Simulation summary

monoclinic K3SbO4 (#13); r2SCAN+rVV10; volume 15.9 Å³/atom
genthelvite (Zn4Be3Si3O12S); r2SCAN meta-GGA; net moment 0.00 μB/atom
monoclinic Ag2CdSnSe2S2 (#10); r2SCAN+rVV10; volume 20.8 Å³/atom
triclinic Ge3Nb3O14 (#2); r2SCAN meta-GGA; computed band gap 0.88 eV
Co5Au2Ga2 (I4/mmm); r2SCAN meta-GGA; volume 13.1 Å³/atom
trigonal MnHAsO3 (#162); r2SCAN+U+rVV10; exfoliation energy 12.2 meV/Å²; exfoliation energy without the dispersion term 3.8 meV/Å²
monoclinic Cu3Mn2TaO6(13-1) (#12); r2SCAN meta-GGA; surface energy 0.72 J/m2
cubic Li5Rh3In8 (#221); RPBE; adsorption energy of O by RPBE -0.44 eV; adsorption energy of CO by RPBE -1.32 eV; adsorption energy of O less that of CO by RPBE 0.87 eV
triclinic Hf2Ta4Rh7Sb7(-321) (#1); r2SCAN meta-GGA (remark: may be polar); surface energy 1.77 J/m2
rhombohedral Ti3VO6 (#146); r2SCAN meta-GGA; bulk modulus 220 GPa
monoclinic SrIr3O6 (#12); a learned potential, on slabs that it relaxed and DFT didn't; mean surface energy of the equilibrium shape, from slabs that a learned potential relaxed and DFT didn't 1.35 J/m²; share of the equilibrium shape on its main form of face, from slabs that a learned potential relaxed and DFT didn't 26 %; flatness of the equilibrium shape, from slabs that a learned potential relaxed and DFT didn't 1.58; elongation of the equilibrium shape, from slabs that a learned potential relaxed and DFT didn't 1.05; sphericity of the equilibrium shape, from slabs that a learned potential relaxed and DFT didn't 0.90
monoclinic Sr3GeI2 (#12); r2SCAN meta-GGA; bulk modulus 22 GPa
Pd19Tl5 (Pmm2); r2SCAN meta-GGA; net moment 0.00 μB/atom
triclinic CuZn19SnGe19N40 (#1); r2SCAN meta-GGA; density 6.11 g/cm³; energy above competing phases 28 meV/atom
tetragonal MgZr2N3 (#139); r2SCAN meta-GGA; net moment 0.00 μB/atom
cubic Na2Sn2W3O12 (#199); r2SCAN meta-GGA; net moment 0.00 μB/atom
tetragonal Ta2Co2GaSb(112) (#115), spin-unpolarized; r2SCAN+rVV10; surface energy 2.66 J/m2
trigonal Ca3Th3F16(02-21) (#150); r2SCAN+rVV10 (remark: may be polar); surface energy 0.80 J/m2
zinc-blende germanium carbide; r2SCAN+rVV10; density 5.93 g/cm³; cohesive energy 5.55 eV/atom
tetragonal Be2GaPN4 (#82); HSE06 hybrid DFT; computed least direct gap 5.22 eV; computed band gap with spin-orbit coupling 5.17 eV
Cu3W2O8 (P-1); r2SCAN meta-GGA; shear modulus 38 GPa; Young's modulus 101 GPa
tetragonal Nb2WB2 (#127); DFT (PBEsol); density 10.78 g/cm³; states at Fermi level 0.26 per eV per atom
orthorhombic KCuNi2O6 (#63); r2SCAN meta-GGA; density 3.99 g/cm³; energy above competing phases -13 meV/atom; cohesive energy 4.16 eV/atom
orthorhombic ScH2Br (#29); an optimally tuned hybrid (PBE-based); tuned share of exact exchange at short range 29.1 %; spread of the Wannier function that it's tuned on 1.71 Å²
trigonal Mn2Sc3In2Ti4N8 (#164), neutral indium vacancy (VIn); r2SCAN meta-GGA; change of the net moment by a vacancy 0.38 μB
orthorhombic WCoIr2 (#63); r2SCAN meta-GGA; volume 13.7 Å³/atom
orthorhombic CsTbMnS3(010) (#63); the study of adsorption in HSE06+D4 (starting from r2SCAN+rVV10's structures); adsorption energy of CO by HSE06+D4 -0.21 eV
C11b molybdenum digermanide(001); r2SCAN+rVV10; surface energy 1.84 J/m2
Mg11InSe4S8 (P1); r2SCANh; computed band gap with spin-orbit coupling 1.38 eV; energy above competing phases 78 meV/atom
Ti7Ta2O7N2 (Amm2), (110) surface; r2SCAN meta-GGA; surface energy 2.01 J/m2
rhombohedral Zr3WRe5(11-26) (#166); r2SCAN meta-GGA; surface energy 3.11 J/m2
SrLaGa3O7 (Cmm2), (110) surface; r2SCAN meta-GGA; surface energy 1.53 J/m2